We ran PET-OMat-S (machine-learned potential) on monoclinic Ti₃Ta₂NbC₆ (C2/m) (remark: without LO-TO splitting) and found that its top zone-centre optical mode is 698 cm-1.
When trigonal VSiC₂ (P3m1) is calculated with PET-MAD-S 1.6 (machine-learned potential) (remark: without LO-TO splitting), the top zone-centre optical mode is 822 cm-1.
When monoclinic PdNiSi₂ (P2₁) is calculated with PET-OMat-S (machine-learned potential) (remark: without LO-TO splitting), the top zone-centre optical mode is 328 cm-1.
When trigonal Ti₂HfCN₂ (P-3m1) is calculated with MACE-MPA-0 (machine-learned potential) (remark: without LO-TO splitting), the top zone-centre optical mode is 579 cm-1.
When trigonal MnFe₂Ni₉ (P-3m1) is calculated with MACE-MPA-0 (machine-learned potential) (remark: without LO-TO splitting), the top zone-centre optical mode is 285 cm-1.
We ran PET-OMat-S (machine-learned potential) on NbMn (R-3m) (remark: without LO-TO splitting) and found that its top zone-centre optical mode is 210 cm-1.
We ran PET-OMat-S (machine-learned potential) on rhombohedral GaAlAsSb (R3m) (remark: without LO-TO splitting) and found that its top zone-centre optical mode is 313 cm-1.
We ran LDA on monoclinic BiSbSTe₂ (Pm) (remark: without LO-TO splitting) and found that its top zone-centre optical mode is 227 cm-1.